DFT results

| compound | functional | remark | result |
|---|---|---|---|
| Hf–Si–Zr–O glass (23.7 at.% Hf, 8 at.% Si, 1.7 at.% Zr and 66.7 at.% O) | r2SCAN+rVV10 | a learned potential made the glass | material density 7.478 g cm⁻³; E-modulus 123 GPa; average number of nearest neighbors per cation 5.79; mean bond length ⟨d⟩ 2.029 Å; formation energy per atom -3.52 eV per atom |
| amorphous Ge27Te63Se10 | r2SCAN+rVV10 | a learned potential made the glass | material density 5.221 g cm⁻³; E-modulus 19.6 GPa; ⟨CN⟩ 2.60; mean bond length ⟨d⟩ 2.636 Å; formation energy per atom 0.0232 eV per atom |
| Ga$_3$GeSe$_6$ glass | DFT-r2SCAN | a learned potential made the glass | static relative permittivity 11.5 |
| Zr–La–O glass (23 at.% Zr, 12.4 at.% La and 64.6 at.% O) | r2SCAN with HSE06's shift | a learned potential made the glass | theoretical optical band gap (Tauc) 5.18 eV; optical constant n at 633 nm 2.138 |
| Si–Mg–O glass (31 at.% Si, 3.4 at.% Mg and 65.5 at.% O) | a learned potential | - | mass density ρ$_m$ 2.243 g cm⁻³; atomic number density 67.41 atoms/nm³; coordination number averaged over all cations 4.033 |
| La–Si–Ti–O–N glass (17.9 at.% La, 17.6 at.% Si, 1.9 at.% Ti, 56.4 at.% O and 6.3 at.% N) | DFT-r2SCAN | a learned potential made the glass | formation energy per atom -3.165 eV per atom |
| Hf–La–Ti–O glass (18.1 at.% Hf, 13.1 at.% La, 4.3 at.% Ti and 64.5 at.% O) | DFT-r2SCAN | a learned potential made the glass | static relative permittivity 21.8 |
| amorphous Ta69Zr31 oxide | r2SCAN+rVV10 | a learned potential made the glass | material density 7.029 g cm⁻³; E-modulus 113 GPa; average number of nearest neighbors per cation 5.94; mean bond length ⟨d⟩ 2.019 Å; formation energy per atom -3.20 eV per atom |
| Ge–Al–O glass (28.8 at.% Ge, 5.5 at.% Al and 65.8 at.% O) | DFT-r2SCAN | a learned potential made the glass | static relative permittivity 6.30 |
| amorphous Sn43Ga32Zn18Ge7 oxide | r2SCAN+rVV10 | a learned potential made the glass | material density 5.953 g cm⁻³; E-modulus 124 GPa; average number of nearest neighbors per cation 5.12; mean bond length ⟨d⟩ 1.990 Å; formation energy per atom -1.80 eV per atom |
| Si–Ca–O–N glass (26.5 at.% Si, 13 at.% Ca, 49.6 at.% O and 10.9 at.% N) | r2SCAN+rVV10 | a learned potential made the glass | material density 2.746 g cm⁻³; E-modulus 91.2 GPa; average number of nearest neighbors per cation 4.68; mean bond length ⟨d⟩ 1.984 Å; formation energy per atom -2.76 eV per atom |
| Zn–Ga–Ge–O glass (30.9 at.% Zn, 10.9 at.% Ga, 3.6 at.% Ge and 54.5 at.% O) | r2SCAN with HSE06's shift | a learned potential made the glass | optical constant n at 633 nm 1.948 |